| Crystal | Symmetry | Case | Theory | e²qQ/h of ²⁷Al [MHz] | Site spin magnetisation (Voronoi-cell integration) [electrons] |
|---|---|---|---|---|---|
| wurtzite AlN | P63mc | C on N's site next to Ti on Al's site, charge -1, spin 1/2, about Cs symmetry, nucleus: Al with 4 N at 1.87 to 1.90 Å, 3.03 Å from the atom with the most spin, mean of 2 alike | PBEsol on HSE06 geometries | 1.44 | 0.006 |
| α-Al₂O₃ | R3̄c | point defect Sc_Al, charge +1, spin 1/2, about C1 symmetry, nucleus: Al with 5 O at 1.78 to 1.97 Å, 2.4 Å from the atom with the most spin | PBEsol on HSE06 geometries | 5.93 | 0.002 |